Calculated properties

A boron dopant on a zinc site (site 2 of 2) in trigonal CdHg3Zn2S6 [P3m1, trigonal] (1-in-6 replacement) was studied in PET-OMAD-S (machine-learned potential), where its ΔE_sub equals 2.3 eV.
A (110)-oriented film of TiTaMoIr (thickness ~9 Å, Co replacing the outermost Ir atoms) was studied in GGA-PBEsol, where its average distance from each atom to its closest neighbor equals 2.568 Å, its vertical distance between the top and bottom atoms equals 6.517 Å and its first-neighbor distance from a substitutional site to the film's host atoms equals 2.440 Å.
Within PET-OMAD-S (machine-learned potential), Sn(Tl) (site 1 of 2) in RbTlBr₃ [No. 148] (1-in-6 replacement) is found to have a ΔE_sub of -0.9 eV.
A sheet of Sn3PtS8 [R-3m] (1 layer) was studied in r2SCAN+D3(BJ), where its cleavage energy Ecl equals 0.3 J/m2.
Within SCAN, ZrNiAl [No. 189] is found to have a density of states N(E) averaged over approximately EF ± 0.4 eV of 0.518 states/eV per atom.
Within GGA-PBEsol, TaSi₂C₃ [No. 36] is found to have a lowest zone-center optical phonon frequency (negative if imaginary) of 123.8 1/cm.
Within MS-PBEl, a neutral In vacancy (site 2 of 3) in In3Ga5P6As2 [R3m] (48-atom cell) is found to have a largest local spin magnetic moment μ_spin of 0.315 μB.
PdCu₅ [No. 65] was studied in r²SCAN, where its density of states N(E) averaged over approximately EF ± 0.2 eV equals 0.291 states/eV per atom.
Within r²SCAN, Cu₃Sn [No. 194] is found to have a density of states N(E) averaged over approximately EF ± 0.4 eV of 0.257 states/eV per atom.
Within r²SCAN, Va(In)⁰ (site 4 of 4) in In₄GaAl₃N₈ [No. 6] (calculated in a cell of 32 atoms) is found to have a calculated energy gap between occupied and unoccupied states of 0.151 eV.
Within rev-vdW-DF2, Ca substituting for Sr (site 1 of 2) in Sr8AsP5 [I-4] (12.5% Ca) is found to have a density of states N(E) averaged over approximately EF ± 0.4 eV of 0.856 states/eV per atom.
CrMo2CN2 [P-6m2] was studied in PET-OMat-S (machine-learned potential), where its E_form equals -0.4 eV/atom.
Within HISS, a (001) film of Sr2Sn (about 10 Å thick) is found to have a calculated min. direct gap of 0.475 eV.
Ta4Cr3 [P6/mmm] was studied in HSE, where its density of states N(E) averaged over approximately EF ± 0.4 eV equals 0.549 states/eV per atom.
Within r²SCAN, a neutral Li vacancy in LiNi2IO6 [R3] (40-atom cell) is found to have a total magnetic moment per cell of 1 μB and a largest local spin magnetic moment μ_spin of 1.665 μB.
Within mBEEF, a nanosheet of PtTa₂Se₆ [No. 12] (layer count 1) (remark: doubtful: it includes the strain energy of another functional's geometry) is found to have an E_form of -0.6 eV/atom.
Pb substituting for Cu in BeCu2SiS4 [I-42m] (1 in 10) was studied in r²SCAN, where its cell parameter a equals 5.018 Å, its c lattice constant equals 10.95 Å, its average distance from the impurity site to the 4 nearest atoms equals 2.726 Å and its change in average atomic volume equals 3.837 %.
Within HSE, Ba₂CoB₂O₆ (010) [No. 12] (d_slab = 7.9 Å) (remark: not the ground state) is found to have a calculated band gap Eg of 4.1 eV.
Within GGA-PBEsol, a neutral N vacancy (site 4 of 4) in Ga5AlN6 [Pmm2] (48-atom cell) (remark: doubtful: the moment doesn't fit the electron count, so bands are partly filled on this k-mesh) is found to have a total magnetic moment per cell of 0.769 μB and a largest local spin magnetic moment μ_spin of 0.037 μB.
Within BLYP, CrTi₂ZrN₄ (11-20) [No. 160] (d_slab = 4.6 Å) is found to have a density of states N(E) averaged over approximately EF ± 0.2 eV of 0.478 states/eV per atom, a DOS spin polarization near EF of 0.70 % and a largest local spin magnetic moment μ_spin of 1.473 μB.
Within r²SCAN, Ag substituting for Mg (site 1 of 2) in MgCdTe2 [R3m] (1 in 8) (remark: doubtful) is found to have a total magnetic moment per cell of 0.481 μB and a largest local spin magnetic moment μ_spin of 0.075 μB.
Within HSE06+D3, a nanosheet of Re₂SSe₂Te [No. 2] (2 monolayers) is found to have an EA of 3.8 eV.
Va(Y)⁰ in a sheet of YHBrI (calculated in a cell of 36 atoms) was studied in HISS, where its calculated maximum gap around the Fermi energy equals 2.127 eV, its calculated energy gap between occupied and unoccupied states equals 1.733 eV and its total magnetic moment per cell equals 3 μB.
Sn(Bi) in BiCrS₃ [No. 2] (1-in-6 replacement) was studied in r2SCAN+rVV10, where its cell parameter a equals 3.669 Å, its length of lattice vector b equals 6.613 Å, its c lattice constant equals 8.921 Å, its average distance from the impurity site to the 3 nearest atoms equals 2.549 Å and its change in average atomic volume equals -1.203 %.
V4CrCo [P4/mmm] was studied in GGA-PBEsol, where its B0 equals 229 GPa.
Within r²SCAN, Cs2LiFeCl6 [Fm-3m] (remark: not the ground state) is found to have a calculated band gap Eg of 1.6 eV.
Within HSE, Ca₂CoNiN₂ [No. 47] (remark: doubtful: the cells may be in different spin or electronic states, so their differences needn't come from the stated change) is found to have a density of states N(E) averaged over approximately EF ± 0.4 eV of 0.324 states/eV per atom.
Within r2SCAN-L, ScAg₃Zn₈ [No. 156] is found to have a density of states N(E) averaged over approximately EF ± 0.4 eV of 0.355 states/eV per atom.
Re substituting for Zn in ilmenite-type ZnGeO3 [R-3] (1 in 8) was studied in r²SCAN, where its total magnetic moment per cell equals 1.074 μB.
Within TM, CN [No. 58] is found to have a calculated maximum gap around the Fermi energy of 3.954 eV and a calculated energy gap between occupied and unoccupied states of 3.954 eV.
Within r²SCAN, Ni(Ag) in phi-AgIn₂ (1-in-8 replacement) is found to have a cell parameter a of 6.851 Å, a c lattice constant of 5.600 Å, an average distance from the impurity site to the 10 nearest atoms of 2.804 Å and a change in average atomic volume of -2.421 %.
ZrSi2-type HfSi₂ was studied in GGA-PBEsol, where its density of states N(E) averaged over approximately EF ± 0.4 eV equals 0.266 states/eV per atom.